{"compound": "Hf2 Pd1 Pt3", "system": "(110) film, about 7 Å thick, with Ni for the outermost Pd", "method": "DFT-PBEsol", "work function [eV]": 4.6}
{"compound": "Cl5 Fr2 Mo1 O1", "space_group": "No. 107", "system": "(1 0 0) facet, 14.5 Å film", "method": "DFT-PBEsol", "surface energy [J/m2]": 0.1}
{"compound": "Ir3 Ru3 V2", "space_group": "No. 6", "system": "neutral ruthenium on the vanadium site (site 1 of 2), 32-atom cell, from the pure elements", "method": "BLYP", "remark": "doubtful: it includes the strain energy of another functional's geometry", "formation energy [eV]": 1.0}
{"compound": "Br6 Cs1 Mn1 Y1", "space_group": "No. 149", "method": "DFT-r2SCAN", "net magnetic moment [μB/atom]": 0.6}
{"compound": "Ir1 Ni1 O4", "space_group": "No. 13", "system": "(0 0 1) facet, 10.0 Å film", "method": "DFT-PBEsol", "remark": "doubtful", "surface energy [J/m2]": 1.3}
{"compound": "Ni3 Pt1", "space_group": "No. 166", "system": "(11-20) facet, 3.9 Å film", "method": "DFT-HSE06", "work function [eV]": 4.5}
{"compound": "Pd3 Ti2", "space_group": "No. 63", "system": "(0 1 0) facet, 7.0 Å film", "method": "DFT-HSE06", "calculated band gap [eV]": 0.0}
{"compound": "Bi2 Pd1", "space_group": "No. 205", "system": "neutral bismuth on the palladium site, 24-atom cell", "method": "DFT-HSE06", "density of states within about 0.4 eV of the Fermi level [states/eV per atom]": 0.427}